First-principles data

Compound; Symmetry; Case; Theory; Remark; Result
(110) silicon with a SiO2 overlayer; -; Si dangling bond (backed by three Si, a centre of the Pb family) near the interface, 0.9 Å into the Si from interface 1, total charge 0, reaction: Si• + H2 → Si-H + H; DFT-r2SCAN; "one path at one site in one model; the released atom ends up bonded, not free; the same calculation in HSE06 missed its lab check"; "energy of the initial state relative to the neutral dangling bond alone and H2 in the gas 0.24 eV; energy of the transition state relative to the neutral dangling bond alone and H2 in the gas 1.22 eV; energy of the final state relative to the neutral dangling bond alone and H2 in the gas 0.34 eV; reaction energy from separated reactants to separated products 1.22 eV"
polar Pca2_1 Hf0.5Zr0.5O2(001) slab between the (110) faces of two tungsten electrodes shorted together; -; 8 cation planes thick, ordered alloy, bcc W strained to fit the film, abrupt single-domain model, polarization counted from cubic fluorite, with Ta in place of all the outermost cations and 1/2 O added for each outermost cation at its top interface, polarized toward the top interface, at the interface that the polarization points away from; r2SCAN+rVV10; not checked against measurements; "distance from the film's outermost cations to the electrode's first plane 2.78 Å; buckling of the electrode's first plane 0.23 Å; Bader charge of the nearer half of the electrode 3.14 e/nm²; mean Bader charge of the film's outermost O -1.26 e; greatest height of the film's O beyond its outermost cations 1.48 Å"
bare (0001) surface of α-Al2O3; -; ordered monolayer of the carboxylic acid C13H10O2 (R-COOH → RCOO* + H*, R = biphenyl-4-yl, H* on a surface anion); optB88-vdW on rev-vdW-DF2 geometries; this kind of calculation missed its lab check; packing density with the lowest energy per molecule (out of 2.56, 3.41 and 5.11) 3.41 molecules/nm²
amorphous AlN; -; reaction Al-N + H2O → Al-OH + H-N of one molecule with one Al-N bond, at one 2.04 Å bond picked for a low transition state, with the attacked Al bonded to 4 N, and the leaving N to 4 Al at angles of 87°, 114° and 116° to the bond; r2SCAN on r2SCAN+rVV10 geometries; "not checked against measurements; a learned potential made the glass; the search is unsure in glasses with a metal"; energy of the molecule beside the bond before it reacts (relative to the free gas and the empty glass) 0.30 eV
H-elimination step cyclo[CH2CH2CH2CHCH]* → cyclo[CH2CH2CHCHCH]* + H* on an Rh(111) slab; -; -; RPBE//rev-vdW-DF2; -; "activation barrier from the adsorbed reactant 0.62 eV; energy of the transition state relative to the gas-phase reactant 0.47 eV"
a-InGaZnO4 obtained at a quenching rate of 270 K ps⁻¹; -; "H atom (neighbours Zn at 1.69 Å (which has 3 O), In at 1.92 Å (5 O); nearest O at 2.84 and 2.90 Å) at an O vacancy holding one H (charge +1; as H on metal; the missing O was bonded to 1 In, 1 Ga and 2 Zn; nearest metals Zn at 1.6 Å, In at 2.2 Å, Zn at 2.6 Å, Ga at 3.1 Å and In at 3.4 Å)"; DFT-r2SCAN; "such values missed their lab check, which had only other elements; a learned potential made the glass; includes a lasting rearrangement of the glass"; "quadrupole coupling C_Q of ²H 0.058 MHz; field-gradient asymmetry η 0.25"
V_O in a-Ga-Zn-O (Ga:Zn = 1:2); -; structure 5, 156 atoms per cell; r2SCAN + transition-state theory; "a learned potential made the glass; not checked against measurements"; "activation energy of the defect's diffusivity (charge +2, 100 to 400 °C) 1.49 eV; log10 of the diffusivity's Arrhenius prefactor in cm²/s (charge +2, 100 to 400 °C) 0.4"
Ge4Se3S; P-1; interstitial As, an ordered alloy; r2SCAN+rVV10 with HSE06 band edges; "a lower state may be missing; a charge may not be stable"; "transition level above valence band (+3/+1) 0.15 eV; transition level below conduction band (+3/+1) 1.31 eV"
bare Ge(100), with buckled dimers (p(2×2)); -; C atom (bonded to 2 H, O and C) of intact adsorbed EtOH, coverage 0.78 per nm²; r2SCAN+rVV10; -; "bond length C-H 1.09 Å; bond length C-O 1.46 Å; bond length C-C 1.50 Å; height above the adsorbate-free surface's top heavy atom 1.3 Å"
chlorine-passivated silicon (001) 2×1 surface having SB steps with rebonded edge atoms; -; "reaction Si2H6(g) + Cl* → SiH3* + SiH3Cl(g) (exchange with a surface group; the two bonds swap partners) at a surface Si atom that is rebonded to a step, A = 4.73 nm² per surface cell"; RPBE//r2SCAN+rVV10; not checked against measurements; "activation barrier (from the adsorbed state) 2.76 eV; transition-state energy (relative to the separated reactants) 3.04 eV"
gas-phase reaction SiI3OCH3 → SiIOCH3 + I2; -; -; RPBE//PBE0-D3(BJ); not checked against measurements; reaction enthalpy at 298 K 221.5 kJ/mol
hexagonal Si3N4; P63/m, No. 176; β-Si3N4 structure, equibiaxial tensile strain in the (11-20) plane, out-of-plane lattice relaxed; DFT-r2SCAN; "not checked against measurements; in r2SCAN an instability sets in before the peak"; ratio of the ideal strength to the biaxial modulus 0.105
a free-standing (-101) film of 8 cation layers cut from monoclinic (P21/c) HfO2; -; with 3 HCl taken up on each face per 35 Å² cell; r2SCAN+rVV10; "not checked against measurements; some molecules are loosely bound and turn easily; sensitive to the arrangement of H; the k-mesh can miss a band edge"; electron affinity (from the bulk band edge, mean of both faces) 3.44 eV
D022 Al3Ta; I4/mmm; D022 structure; DFT-HSE06; not checked against measurements; "Fermi surface area summed over both spins 4.26 Å⁻²; mean Fermi velocity 5.69 ×10⁵ m/s; density of states at the Fermi level 0.116 states/(eV atom)"
the reaction C2H5* → CH3CH* + H* on Ru/Si-terminated CsCl-type RuSi(110); -; -; optB88-vdW//rev-vdW-DF2; not checked against measurements; reaction energy (each species adsorbed separately) 0.61 eV
reaction MoH(NH3)Cp2* → MoHCp2* + NH3* on Mo/N-terminated β-Mo2N(001); -; -; harmonic transition-state theory on optB88-vdW//rev-vdW-DF2; the same calculation in rev-vdW-DF2 missed its lab check on barriers; "log10 of the forward rate constant in s⁻¹ (200 °C) 8.0; log10 of the forward rate constant in s⁻¹ (300 °C) 9.1; log10 of the forward rate constant in s⁻¹ (400 °C) 9.8"
gaseous Ta(CH3O)5; -; 10 Pa in 100 Pa N2; unimolecular rate theory on ωB97M(2)//PBE0-D3(BJ); "the same calculation in ωB97M-V missed its lab check on main-group rates; faster routes may be missing"; "log10 of the total one-step unimolecular decomposition rate in s⁻¹ (100 °C) -18.3; log10 of the total one-step unimolecular decomposition rate in s⁻¹ (200 °C) -10.1; log10 of the total one-step unimolecular decomposition rate in s⁻¹ (300 °C) -5.1; log10 of the total one-step unimolecular decomposition rate in s⁻¹ (400 °C) -2.4; temperature at which the total one-step unimolecular decomposition rate reaches 0.01 s⁻¹ 415 °C"
the aqueous equilibrium C3H8NO3⁺ ⇌ C3H7NO3 + H⁺; -; ligand, in any protonation state: L-serinate; ωB97M-V/SMD//B3LYP-D4 with 12 explicit outer waters plus a DLPNO-CCSD(T) correction found without them; the method's mean absolute error on like measurements is 1.0 log units; pKa at 25 °C 3.1
amorphous oxide with a metal composition of In:Ga:Zn = 3:1:1; -; "In atom (bonded to 5 O; 3.10 Å from the defect) at interstitial H (charge -1; as H on metal; nearest metals Zn at 1.7 Å, In at 1.9 Å, Zn at 2.5 Å, Ga at 3.0 Å and In at 3.1 Å)"; DFT-r2SCAN; "not checked against measurements; a learned potential made the glass; usually not the lowest form at this charge; without the cell's charged background, about 0.2 eV higher per unit of positive charge; with the core hole its sign may differ"; "initial-state In 1s binding-energy shift (relative to its element's mean in the defect-free film) -0.03 eV; initial-state In 1s binding-energy shift (relative to the same atom without the defect) -0.15 eV"
a-SiO2 with 4.1 surface OH sites per nm²; -; "band of the bend of OH bonded to Si (the highest in wavenumber of 4 such; one mode per cell), in-plane cell area of 1.5 nm²"; HSE06-D3(BJ); "such values missed their lab check in r2SCAN+rVV10; one small patch, and a learned potential made the glass"; harmonic wavenumber 1153 cm-1
conversion of adsorbed HCOOH and adsorbed chlorine into adsorbed HCOO and adsorbed HCl on Ir(111); -; -; rev-vdW-DF2; "this method missed its lab check; the top lies below the separated reactants or products"; activation barrier from the separately adsorbed reactants 0.35 eV
[MoO2(OH)2(H2O)](aq) + C2H4O3(aq) = [MoO2(C2H3O3)(OH)(H2O)](aq) + H2O; -; ligand, in any protonation state: glycolate; ωB97M-V/SMD//B3LYP-D4 with no outer waters; not checked against measurements, and ωB97M-V/SMD's mean absolute error on binding constants is 8.1 log units; "log10 of the equilibrium constant at 25 °C 1.6; standard Gibbs energy of reaction at 25 °C -9.4 kJ/mol"
sandwich of non-crystalline HfO2 between TiN(001) slabs (oxygen content raised by 5.2 atoms per nm²); -; "O atom (bonded to 2 Ti at 1.94 to 2.00 Å and 2 Hf at 2.54 to 2.56 Å; 1.9 Å into the amorphous HfO2 from the electrode's outer plane) in a stack"; LAK ΔSCF on r2SCAN geometries; "atoms' shifts narrowly missed their lab check; one small model of the interface; the stack has a lower, rebuilt form; the oxide's binding energies are probably too high"; core-level O 1s binding energy (from the Fermi level, calibrated to one measured line) 529.36 eV
orthorhombic CaSn; Cmcm, No. 63; crystal structure from r2SCAN, cell edges c, a, b in order of increasing length; DFT-HSE06; -; "product ρλ of resistivity and mean free path (constant mean free path, along a) 31.3 ×10⁻¹⁶ Ω m²; product ρλ of resistivity and mean free path (constant mean free path, along b) 46.5 ×10⁻¹⁶ Ω m²; product ρλ of resistivity and mean free path (constant mean free path, along c) 26.1 ×10⁻¹⁶ Ω m²; product ρλ of resistivity and mean free path (constant mean free path, from the conductivity's mean over directions) 32.7 ×10⁻¹⁶ Ω m²"